Simulation summary

optB88-vdW//rev-vdW-DF2 run on CHCCCHCC adsorbed on Ru(10-11) (remark: the same calculation in rev-vdW-DF2 missed its lab check) finished: formation energy referenced to gas-phase CH4 and H2 = 6.07 eV
optB88-vdW//rev-vdW-DF2 run on Al/Co-terminated CoAl(110) with adsorbed CH3N(CH2)CH2CH2N(CH3)CH3 (remark: the same calculation in rev-vdW-DF2 missed its lab check) finished: formation energy (gas-phase references: CH4, NH3, H2) = 4.71 eV
rev-vdW-DF2 run on CH3N(CH2)CH2CHN(CH3)CH3 adsorbed on Co/Si-terminated CoSi(100) (remark: this method missed its lab check) finished: formation energy (gas-phase references: CH4, NH3, H2) = 4.57 eV
r2SCAN run on amorphous InGaZnO4 containing one interstitial O2 molecule, located by a void, where at net charge 0 it sits as triplet molecular O2, one end forming a 2.62 Å In–O bond and the other O free of metal bonds, electron chemical potential at the CBM, referred to gaseous O2 (remark: a learned potential made the glass; not checked against measurements, and a related check on crystals missed; without dispersion; one site in one model; includes a lasting rearrangement of the glass) finished: energy of formation for charge state -2 = -0.73 eV